With r²SCAN on r²SCAN+rVV10 geometries, we obtain for an Al atom (bonded to 3 N, and to O of the surface) of intact adsorbed Al(NEt2)3 on SiO$_{2}$(101) (α-cristobalite, single SiOH: 4.9 nm⁻²) (coverage 0.61 per nm²) (remark: at best metastable, as a reacted form is lower) a ground-state Bader charge of Al of 2.42 e, a Bader atomic charge q(Al) in the core-hole final state, hole charge counted of 2.73 e and a core-hole-induced increase in the adsorbate's Bader electron count (overestimates CT) of 0.15.

With r²SCAN on r²SCAN+rVV10 geometries, we obtain for a surface Al atom (bonded to 5 O; 1.4 Å below the adsorbate-free surface's top heavy atom; one of 2 alike) beside reacted MoCl5 (turned into Cl5HMoO (with OH from the slab, with no bond to the surface)) on hydroxyl-terminated α-Al$_{2}$O$_{3}$(0001) at a bridging OH coverage of 15.3 nm⁻² (coverage 0.73 per nm²) (remark: other products may be lower) a ground-state Bader charge of Al of 2.50 e, a Bader atomic charge q(Al) in the core-hole final state, hole charge counted of 2.96 e and a max–min spread in initial-state Al 2p3/2 chemical shifts among like atoms of 0.08 eV.

With r2SCAN, we obtain for N on O's site next to Si on Al's site in rhombohedral LaAlO3 (R-3c) (charge 0, atom: Al with 5 O at 1.91 to 1.94 Å and 1 N at 1.95 Å, 2.0 Å from the defect) a ground-state Bader charge of Al of 2.51 e and an Al Bader charge variation ΔQ with respect to the perfect lattice of -0.01 e.

With r²SCAN on r²SCAN+rVV10 geometries, we obtain for a surface Al atom (bonded to 9 Al, and to Ta of the adsorbate; level with the adsorbate-free surface's top heavy atom) beside intact adsorbed TaCl5 on pristine Al(111) (coverage 0.91 per nm²) a ground-state Bader charge of Al of 0.15 e and a Bader atomic charge q(Al) in the core-hole final state, hole charge counted of -1.44 e.

Calculations on NbAl3 (I4/mmm) (D022 structure) with r2SCAN yield a Bader charge of Al on the site with 8 Al and 4 Nb neighbors of 0.14 e and a Nb Bader charge in its NbAl_12 coordination unit of -0.62 e.

With r²SCAN on r²SCAN+rVV10 geometries, we obtain for a surface Al atom (bonded to F and 3 N; 1.7 Å below the adsorbate-free surface's top heavy atom) beside intact adsorbed HBr on AlN (0001) face with adsorbed fluorine (F/top-layer Al atomic ratio = 0.75) (coverage 1.00 per nm²) (remark: the slab has an unscreened polarization field; at best metastable, as a reacted form is lower; a bond of the surface opens) a ground-state Bader charge of Al of 2.43 e and a Bader atomic charge q(Al) in the core-hole final state, hole charge counted of 2.78 e.